Simulation summary

r²SCAN+rVV10 predicts that ZrO₂ (polar orthorhombic Pca2₁) doped with Sr on 3.12% of the cation sublattice and charge-balanced by vacancies on 1.56% of O sites ((111) film at +3% biaxial strain, one quasi-random Zr31SrO63 cell, uniform polarization reversal with oxygen crossing the cation planes, through Pbcm) (remark: not checked against measurements) has a switching barrier of 149.6 meV per formula unit, an energy of the reversed state relative to the start, with the dopants left in place of -1.9 meV per formula unit, a spontaneous polarization (half the charge switched along c) of 75.0 μC/cm² and a spontaneous polarization (normal to the film) of 42.1 μC/cm².
r²SCAN+rVV10 gives w-GaN:La with La at 8.33% of cation sites ((0001) film at -3% biaxial strain, one quasi-random Ga44La4N48 cell, lowest unconstrained path found for polarization reversal in 48 formula units) (remark: not checked against measurements) a switching barrier of 94.4 meV per formula unit.
r²SCAN gives w-Al₀.₆₇Sc₀.₃₃N with 12.5% Ge and 4.17% compensating vacancies on the cation sublattice (stress-free, one quasi-random Al24Sc16Ge6N48 cell, uniform polarization reversal through the layered hexagonal structure) (remark: not checked against measurements) a switching barrier of 122.8 meV per formula unit, an energy of the reversed state relative to the start, with the dopants left in place of 0.6 meV per formula unit and a spontaneous polarization (half the charge switched along c) of 108.5 μC/cm².
r²SCAN+rVV10 predicts that Hf₀.₅Zr₀.₅O₂ (polar orthorhombic Pca2₁) doped with Zn on 6.25% of the cation sublattice and charge-balanced by vacancies on 3.12% of O sites (stress-free, one quasi-random Hf15Zr15Zn2O62 cell, lowest unconstrained path found for polarization reversal in 32 formula units) (remark: not checked against measurements) has a switching barrier of 25.2 meV per formula unit.
HSE06 on r²SCAN+rVV10 geometries predicts that w-GaN:B with B at 16.7% of cation sites ((0001) film at 0% biaxial strain, one quasi-random Ga40B8N48 cell, lowest unconstrained path found for polarization reversal in 48 formula units) (remark: not checked against measurements) has a switching barrier of 102.0 meV per formula unit.
r²SCAN predicts that HfO₂ (polar orthorhombic Pca2₁) doped with Sr on 3.12% of the cation sublattice and charge-balanced by vacancies on 1.56% of O sites ((001) film at -1% biaxial strain, one quasi-random Hf31SrO63 cell, lowest unconstrained path found for polarization reversal in 32 formula units) (remark: not checked against measurements; the path passes a structure below both polar states) has a switching barrier of 33.8 meV per formula unit.
HSE06 on r²SCAN+rVV10 geometries gives lanthanum- and silicon-doped Pca2_1 ZrO₂ with the two dopants on 6.25% and 3.12% of the cation sites respectively and 1.56% of the O sites vacant for charge compensation (stress-free, one quasi-random Zr29La2SiO63 cell, lowest unconstrained path found for polarization reversal in 32 formula units) (remark: not checked against measurements; its saddle is one of uniform reversal) a switching barrier of 30.5 meV per formula unit.
LDA gives w-Al₀.₈₃Sc₀.₁₇N:Gd with Gd at 4.17% of cation sites (stress-free, one quasi-random Al38Sc8Gd2N48 cell, lowest unconstrained path found for polarization reversal in 48 formula units) (remark: not checked against measurements) a switching barrier of 74.0 meV per formula unit.
r²SCAN+rVV10 gives Ca and Ge co-doped wurtzite GaN (8.33% and 8.33% of cation sites, respectively) (stress-free, one quasi-random Ga40Ca4Ge4N48 cell, uniform polarization reversal through the layered hexagonal structure) (remark: not checked against measurements) a switching barrier of 421.7 meV per formula unit, an energy of the reversed state relative to the start, with the dopants left in place of 2.7 meV per formula unit and a spontaneous polarization (half the charge switched along c) of 130.9 μC/cm².
LDA predicts that w-GaN:Gd with Gd at 16.7% of cation sites (stress-free, one quasi-random Ga40Gd8N48 cell, lowest unconstrained path found for polarization reversal in 48 formula units) (remark: not checked against measurements) has a switching barrier of 90.8 meV per formula unit.
r²SCAN+rVV10 gives Pca2₁ ZrO₂ with 6.25% Y on cation sites and compensating vacancies on 1.56% of O sites, dopants filling adjacent cation planes perpendicular to the b axis in turn (stress-free, Zr30Y2O63 cell, uniform polarization reversal with the polar and spacer layers swapping roles) (remark: not checked against measurements) a switching barrier of 28.5 meV per formula unit, an energy of the reversed state relative to the start, with the dopants left in place of 9.7 meV per formula unit and a spontaneous polarization (half the charge switched along c) of 48.0 μC/cm².
HSE06 on r²SCAN+rVV10 geometries gives w-Zn₀.₆₇Mg₀.₃₃O with 12.5% Ga and 6.25% compensating vacancies on the cation sublattice (stress-free, one quasi-random Zn23Mg16Ga6O48 cell, lowest unconstrained path found for polarization reversal in 48 formula units) (remark: not checked against measurements) a switching barrier of 17.8 meV per formula unit.
LDA gives polar orthorhombic (Pca21) ZrO2 with Y on 6.25% of the cation sites, Ce on 3.12% of the cation sites and compensating vacancies on 1.56% of the O sites (stress-free, one quasi-random Zr29Y2CeO63 cell, lowest unconstrained path found for polarization reversal in 32 formula units) (remark: not checked against measurements) a switching barrier of 25.5 meV per formula unit.
HSE06 on r²SCAN+rVV10 geometries predicts that Hf₀.₅Zr₀.₅O₂ (polar orthorhombic Pca2₁) doped with Al on 6.25% of the cation sublattice and charge-balanced by vacancies on 1.56% of O sites ((001) film at -2% biaxial strain, one quasi-random Hf15Zr15Al2O63 cell, uniform polarization reversal through the tetragonal structure) (remark: not checked against measurements) has a switching barrier of 55.8 meV per formula unit.
LDA gives Hf₀.₅Zr₀.₅O₂ (polar orthorhombic Pca2₁) doped with Sc on 6.25% of the cation sublattice and charge-balanced by vacancies on 1.56% of O sites ((111) film at -3% biaxial strain, one quasi-random Hf15Zr15Sc2O63 cell, lowest unconstrained path found for polarization reversal in 32 formula units) (remark: not checked against measurements; the path passes a structure below both polar states; its saddle is one of uniform reversal) a switching barrier of 12.4 meV per formula unit.
r²SCAN gives Ti-substituted Pca2₁ Hf₀.₅Zr₀.₅O₂, 6.25% of cation sites ((001) film at 0% biaxial strain, one quasi-random Hf15Zr15Ti2O64 cell, lowest unconstrained path found for polarization reversal in 32 formula units) (remark: not checked against measurements) a switching barrier of 35.2 meV per formula unit.